Calculated properties

Compound  Symmetry  Theory  Result
PbCdSn2Se4  #67  PET-MAD-S 1.6 (machine-learned potential)  formation energy -0.52 eV per atom
SrHfGe2O6  F-43m  HSE06  theoretical smallest direct gap 3.721 eV
Pt2PbGe2  #194  LDA  density of states within about 0.2 eV of the Fermi level 0.382 states/eV per atom
Li2HgSiS2Se2  #42  HSE06  formation energy -0.89 eV per atom